First-principles data

Compound & Symmetry & Functional & Remark & Formation enthalpy [eV atom⁻¹] \\
\hline
orthorhombic Rb2PdBr2ClI & Amm2 & HSE06 & - & -1.4 \\
monoclinic YScTaNbO8 & P2 & SCAN & doubtful: it includes the strain energy of another functional's geometry & -3.5 \\